First-principles data

A C(i)[0] center in YB6 in Pm-3m, cubic (supercell of 28 atoms) was studied in DFT (r2SCAN), where its density of states within about 0.4 eV of the Fermi energy equals 0.095 states/eV per atom.

anti-CdI2-type Ag2F was studied in DFT-PBEsol, where its density of states within about 0.4 eV of the Fermi energy equals 0.122 states/eV per atom.

Pd2SiGe in Pmc21 was studied in DFT (r2SCAN), where its density of states within about 0.4 eV of the Fermi energy equals 0.256 states/eV per atom.

Within DFT (r2SCAN), a neutral Ta-on-Nb antisite (site 2 of 2) in TiNb2TaC4 in P2/m (32-atom cell) is found to have a density of states within about 0.4 eV of the Fermi energy of 0.320 states/eV per atom.